We ran r²SCAN+rVV10 on a surface Zn atom (bonded to 4 O; 1.3 Å below the adsorbate-free surface's top heavy atom; one of 4 alike) beside intact adsorbed C2H4 on hydroxylated wurtzite ZnO(0001) surface with 5.6 OH per nm² in bridge sites (at a coverage of 0.92/nm²) (remark: the slab has an unscreened polarization field; a bond of the surface opens) and found that its length of the shortest zinc–oxygen bond is 1.95 angstrom and its max. Zn-O bond distance is 2.03 angstrom.